Calculated properties

trigonal CdHgTe2 (P3m1), substitutional gallium on the mercury site, on 1 of 9 sublattice sites
functional: DFT (LDA)
computed ε(lowest unoccupied) − ε(highest occupied): 0.000 eV